Formula  Symmetry  Case  Functional  Remark  Result
Mg3CdTe4  P-43m  P on Cd's site, an ordered alloy  HSE06 hybrid DFT  a charge may not be stable  zero phonon line (hole capture at charge 0) 1.51 eV; relaxation energy (hole capture at charge 0) 0.85 eV; mean phonon energy (hole capture at charge 0) 23 meV; lower bound on the Huang Rhys factor (hole capture at charge 0) 36.8; classical barrier to nonradiative capture (hole capture at charge 0) 0.13 eV; emission peak if radiative (hole capture at charge 0) 0.66 eV
TiSi  Pnma  Pt migration by the vacancy mechanism, on Si's site, paired with a vacancy of Si, axes b < c < a  RPBE on r2SCAN geometries  not checked against measurements  solute-vacancy binding energy (positive if they attract) 0.24 eV